DFT results

Compound & Symmetry & Case & experimental value & Functional & Remark & Theoretical smallest direct gap [eV] \\
\hline
Na$_2$Ti$_2$O$_5$ & C2/m & - & - & PBE0 & - & 5.660 \\
CaGa2TiO6 & R3 & - & - & HSE06 & - & 5.024 \\
HfSnPtSe$_6$ & R3 & under 1.5 GPa pressure & - & TASK & - & 1.620 \\
GaPOS$_3$ & P1 & - & - & GW (G0W0 from HSE06) & - & 5.288 \\
KAuS & Pnma & - & - & HSE06 & - & 3.055 \\
In$_3$GaSe$_3$S & R3m & under 2 GPa pressure & - & HSE06+D3(BJ) & - & 1.310 \\
Ge$_7$STe$_6$ & R-3m & - & - & r²SCAN & doubtful: the gap is so narrow that the bands may be crossed or inverted & 0.121 \\
Mg2Hg2SSe3 & P3m1 & - & - & PBE0 & - & 1.687 \\
BiOF & P63mc & - & BiOF (P4/nmm): band gap = 3.64 eV & DD-PBE0 & - & 4.682 \\
AuRhO$_2$ & P6$_3$/mmc & - & - & HSE06 & - & 2.397 \\
kesterite-type Cu$_2$ZnSnSe$_4$ & - & under 4.5 GPa pressure & Cu2ZnSnSe4 (I-4) at ambient pressure: band gap = 1.05 eV (single crystal, electrolyte electroreflectance) & HSE06 & - & 0.944 \\
Mg$_3$ZnO$_4$ & R-3m & - & - & r²SCAN & - & 4.148 \\
RaIn2Br6 & R3 & - & - & HSEsol & - & 3.407 \\
Mg$_3$HgS$_4$ & Cmmm & - & - & HSE06 & - & 1.153 \\
Cs$_2$LiAlCl$_6$ & Fm-3m & - & - & WC & - & 3.766 \\
Ga$_2$PSb & P3m1 & -0.5% strain applied along the [1-100] axis & - & HISS & doubtful & 0.226 \\